First-principles data

La2Cu2O5 (P4_2/m, tetragonal); MS1; density of states within about 0.4 eV of the Fermi level 0.354 states/eV per atom